HfIr6Si4 (P-6m2) by hybrid DFT (HSE06) → N(E) within ~0.4 eV of EF 0.279 states/eV per atom